PSbTi2 [P63/mmc], Ge on the Sb site, on 1 of 8 sublattice sites by DFT-PBEsol -> N(E) within ~0.4 eV of E_F 0.523 states/eV per atom
Ag3AsO4 [P-1], neutral Ag interstitial, 32-atom cell, from the pure elements by DFT (r2SCAN) -> defect formation enthalpy ΔH_f 1.19 eV
BaPd2Sb2, thin film exposing the (100) face, thickness ~7 Å, Pt replacing the outermost Pd atoms by optB88-vdW -> N(E) within ~0.2 eV of E_F 0.634 states/eV per atom
V2MnSn3Si3 [C2] by DFT (r2SCAN) (remark: doubtful: it includes the strain energy of another functional's geometry) -> ΔH_f 0.15 eV atom⁻¹
CuAgB2Se4 [I-4] by MS1 (remark: doubtful: the cell and its end members may not have kept one structure) -> formation energy referenced to the I-42d phases of CuBSe2 and AgBSe2 24.28 meV/atom
BaCaO6Ta2 [P4/mmm], neutral Ca vacancy defect, relative to the pure elements, supercell of 40 atoms by DFT-PBEsol (remark: doubtful) -> defect formation enthalpy ΔH_f 0.67 eV
Au3Cu3PdSn5 [Cm], neutral antisite Au on the Sn sublattice (site 2 of 5), 36-atom simulation cell by DFT-PBEsol -> N(E) within ~0.4 eV of E_F 0.403 states/eV per atom
CoFePt [I4mm], (100) face, 4.0-Å-thick slab by DFT-PBEsol -> average nearest-neighbor distance 2.381 Å, film thickness (nucleus to nucleus) 3.151 Å, shortest interatomic distance d_min 2.194 Å